| crystal | symmetry | method | minimum distance from Zn to its nearest neighbors [Å] | maximum first-shell bond length around zinc [Å] |
|---|---|---|---|---|
| ZnMgO2 | Cm, no. 8 | PBEsol | 1.967 | 1.998 |